Simulation summary

When the Σ3 (111)[1-10] symmetric tilt CSL boundary in CsCl-type IrAl with Ir substituted by Mg (one solute atom per 0.62 nm²) is calculated with RPBE (remark: not checked against measurements; the fracture surfaces are metastable), the Rice-Wang change in the work of separation per solute atom (negative if embrittling) (solute at its most stable site on either fracture surface) is -1.68 eV.

We ran r²SCAN on F at the coincidence interface of Cu(111) with Al-terminated α-Al2O3(0001) (one solute atom per 0.72 nm², matched at 13:4 surface cells, rotated by 13.9°, Al2O3 strained by -4.2% and -4.2%) (remark: this method missed its lab check; an idealized interface, with no sites tried inside the Al2O3; the cell's two interfaces act on each other across the thin layer; the fracture surfaces are metastable) and found that its Rice-Wang change in the work of separation per solute atom (negative if embrittling) (solute on the Cu fracture surface) is -0.64 eV and its change in the work of separation per area (solute on the Cu fracture surface) is -0.14 J/m².